DFT results

Formula & Symmetry & Functional & Static dielectric constant κ & measured \\
\hline
Ca3Ti2O7 & Pnma, orthorhombic & DFT (r2SCAN) & 82 & Ca3Ti2O7 (Cmc21): static permittivity 46 (ceramic, at 2.69 GHz) \\